{"formula": "rhombohedral AuGaTe2(11-20)", "sg": "R3m", "case": "6.8 Å slab", "xc": "GGA-PBEsol", "electron affinity [eV]": 4.63}
{"formula": "monoclinic In3AlGaN2Sb3(010)", "sg": "Cm", "case": "6.0 Å slab", "xc": "GGA-PBE", "average nearest-neighbour interatomic distance [Å]": 2.235, "height difference between the highest and lowest nuclei in the film [Å]": 5.189, "minimum interatomic distance [Å]": 1.804}
{"formula": "orthorhombic ordered Pb3ZnSe1.5Te2.5", "sg": "Amm2", "xc": "GGA-PBEsol", "formation energy from the elements [eV per atom]": -0.33}
{"formula": "Ta3B2", "case": "thin (100)-oriented layer, ≈9-Å-thick layer", "xc": "GGA-PBEsol", "density of electronic states g(E) within roughly 0.2 eV on either side of the Fermi level [states/eV per atom]": 0.527}
{"formula": "Sc4SeTeS4", "case": "sheet", "xc": "r²SCAN", "remark": "doubtful: it includes the strain energy of another functional's geometry", "formation energy from the elements [eV per atom]": -1.80}
{"formula": "VIr3", "sg": "Pm-3m", "case": "neutral O interstitial, 32-atom cell, V-rich", "xc": "vdW-DF2", "remark": "doubtful: it includes the strain energy of another functional's geometry", "formation energy E_f [eV]": 2.59}
{"formula": "AgAl", "sg": "Pmmn", "case": "neutral Al vacancy, under -1.2% of biaxial strain in the (010) plane, 32-atom cell, Ag-rich", "xc": "r²SCAN", "remark": "doubtful: it includes the strain energy of another functional's geometry", "formation energy E_f [eV]": 0.59}
{"formula": "monoclinic ordered Zr0.5Ti0.5GeSi(100)", "sg": "C2", "case": "8.7 Å slab", "xc": "GGA-PBEsol", "density of electronic states g(E) within roughly 0.2 eV on either side of the Fermi level [states/eV per atom]": 0.458}
{"formula": "zinc-blende Si0.5Ge0.5", "xc": "GFN1-xTB (tight binding)", "max. Γ phonon freq. (computed cell) [cm^-1]": 332.2}
{"formula": "SnSi2Ge5", "sg": "P-42m", "xc": "r²SCAN", "formation energy referenced to the P-43m phases of Si3Ge5 and Sn3Ge5 [meV per atom]": 30.00}
{"formula": "Al4GeO8", "sg": "C2/m", "case": "Zn substituting for Al (4-fold site), 12.5% Zn", "xc": "GGA-PBE", "total magnetic moment per cell [Bohr magnetons]": 1, "highest spin moment of any atom [Bohr magnetons]": 0.192}
{"formula": "orthorhombic ordered In0.5Al0.5N(010)", "sg": "Pmc21", "case": "11.6 Å slab", "xc": "LDA", "electron affinity [eV]": 4.57}